{"compound": "Mg3Zn2S3Se2", "space_group": "R3m", "system": "-1.5% uniaxial strain along [1-100]", "method": "AM05+U", "calculated band gap [eV]": 2.21}
{"compound": "Ni6BSn2", "space_group": "Fm-3m", "method": "BLYP", "density of states within about 0.2 eV of the Fermi level [states/eV per atom]": 0.737}
{"compound": "Al4PSb3", "space_group": "P3m1", "method": "DFT-PBEsol", "volume [Å³/atom]": 26.8}
{"compound": "Lu2CrO6", "space_group": "I-42m", "system": "on the lattice of Lu2MoO6", "method": "PET-MAD-S 1.6 (machine-learned potential)", "remark": "without LO-TO splitting", "top optical phonon [cm-1]": 917}
{"compound": "RbHgAlF6", "space_group": "#149", "system": "constrained to the RbHgGaF6 lattice", "method": "hybrid DFT (HSE06)", "lowest optical phonon at the zone centre (negative if imaginary) [cm⁻¹]": 63.03}
{"compound": "Ba3Zn3SbAs2H3", "space_group": "#146", "method": "DFT (r2SCAN)", "density [g/cm³]": 5.650, "mean distance to the nearest neighbour [Å]": 2.152, "lattice constant a [Å]": 7.631, "lattice constant c [Å]": 15.43, "mean distance from the Zn site to its first shell of neighbours [Å]": 1.711}
{"compound": "AlB2-type YB2", "space_group": "P6/mmm", "method": "DFT-PBEsol", "energy of formation [eV/atom]": -0.63}
{"compound": "NaAgYInI6", "space_group": "#146", "system": "-2% isotropic strain within the (0001) plane", "method": "hybrid DFT (HSE06)", "remark": "without LO-TO splitting", "top optical phonon [cm-1]": 162}
{"compound": "SnGeSi6", "space_group": "Pmm2", "system": "at 2 GPa", "method": "MS2", "volume [Å³/atom]": 21.5}
{"compound": "Ag4LiI5", "space_group": "R-3m", "system": "on the lattice of Na4LiI5", "method": "DFT-PBEsol", "remark": "without LO-TO splitting", "top optical phonon [cm-1]": 183}
{"compound": "In2Al2As3P", "space_group": "Pmm2", "method": "DFT-PBEsol", "lowest optical phonon at the zone centre (negative if imaginary) [cm⁻¹]": 51.03, "mean lattice thermal conductivity at 300 K [W/(m K)]": 17.99, "mean lattice thermal conductivity at 300 K with a single isotope of each element [W/(m K)]": 18.02}
{"compound": "Sr2GeO4", "space_group": "#11", "method": "DFT (r2SCAN)", "mean distance from the O site to its first shell of neighbours [Å]": 1.762}
{"compound": "TaW2CN2", "space_group": "#38", "method": "DFT (r2SCAN)", "energy of formation [eV/atom]": -0.50}
{"compound": "Al3PAs2", "space_group": "#186", "method": "DFT (r2SCAN)", "remark": "without LO-TO splitting", "top optical phonon [cm-1]": 458}
{"compound": "NiCN2", "space_group": "R-3m", "method": "PBEsol+SOC", "net moment [μB/atom]": 0.00}
{"compound": "LaLuO3", "space_group": "P3m1", "system": "at 3 GPa", "method": "DFT-PBEsol", "change in volume [%]": -2.168}